## Ag3PbS4 (I-42m)
r2SCAN+rVV10 results
computed energy gap: 0.00 eV

## tetragonal Y₂CoAl₄Ge₂ (#139)
r2SCAN results
compression modulus: 99 GPa

## tetragonal TaPt₂Be (#123)
r2SCAN results
ρ_calc: 17.59 g/cm³
formation energy with respect to competing phases: -6 meV/atom
cohesive energy of the solid: 6.54 eV per atom
N(EF): 0.38 per eV per atom

## monoclinic RbCu₂(SO₄)₂(OH)·H₂O (#8)
r2SCAN results
highest magnetic moment on any atom: 0.70 μ_B
magnetic polarization J: 0.00 T
energy of the lowest non-ferromagnetic order relative to the ferromagnetic state: -2 meV per magnetic atom

## trigonal SrMg₅P₄ (#164)
HSE06 results
computed energy gap: 1.88 eV

## monoclinic Ga₂AlTe₃ (#12)
r2SCAN results
magnetic moment: 0.00 μB per atom

## orthorhombic BiScSe₃ (#62)
r2SCAN+rVV10, harmonic results
softest optical mode frequency at the Γ point (r2SCAN, negative for an unstable mode): 25 cm^-1
frequency of the top phonon branch at Γ at the r2SCAN level, ignoring LO-TO splitting: 283 cm^-1
lowest cell-doubling phonon frequency (r2SCAN, negative if imaginary): 17 cm^-1
most negative vibrational frequency with the r2SCAN meta-GGA (0 if all frequencies are real): 0 cm^-1
highest phonon frequency calculated with r2SCAN: 288 cm^-1
average phonon frequency ⟨ω⟩ calculated with r2SCAN: 137 cm^-1

## TaTe3 (Cmcm), (010) surface
rev-vdW-DF2 results
work function φ: 5.01 eV

## Y3Ag3Ga8 (Immm)
r2SCAN results
ρ_calc: 7.25 g/cm³
formation energy with respect to competing phases: 1 meV/atom
cohesive energy of the solid: 3.63 eV per atom
N(EF): 0.21 per eV per atom

## rhombohedral MnFe₃Si₄ (#146), interstitial C
r2SCAN results
E_bind (single C interstitial): -2.87 eV
effective volume of one added carbon atom: 5.6 Å^3
change in total magnetization of the cell upon insertion of one C atom: -4.66 μ_B

## rhombohedral Zr₃N₂ (#166)
HSE06 results
computed energy gap: 0.00 eV

## InNbTeO5(TeO3) (Pca21), neutral O vacancy
r2SCAN+rVV10 results
net magnetic moment of the vacancy supercell relative to the pristine supercell: 0.00 μ_B

## orthorhombic Co₃Al₂B₂ (#65), treated as non-magnetic
r2SCAN+rVV10 results
volume: 9.5 Å3/atom

## Mg2P2Se6 (R-3), gap: HSE06
the Bethe-Salpeter equation (on r2SCAN's bands) results
Eb^BSE (lowest singlet exciton): 0.370 eV
splitting between the lowest singlet and the first non-dark singlet: 288 meV
exciton singlet–triplet splitting: 180.7 meV

## triclinic Ag₁₆Cu₈IrP₇Se₃₂ (#1)
r2SCAN results
modulus of rigidity (G): 13 GPa
Young's modulus: 36 GPa

## LiYSiO4 (P21/c)
r2SCAN+U ΔSCF results
Ce³⁺ Stokes shift: 0.54 eV